DFT results

Within GGA-PBEsol, orthorhombic TaNbP2 (Imm2) is found to have a cell length a of 3.307 Å, a unit-cell parameter b of 3.320 Å, a c-axis lattice parameter of 11.30 Å, a theoretical density of 8.991 g/cm³, an average nearest-neighbour interatomic distance of 2.514 Å and a minimum interatomic distance of 2.513 Å.